{"compound": "Cu2InAlSe4", "space_group": "Fmm2", "method": "DFT (r2SCAN)", "CBM effective mass [m_e]": 0.09}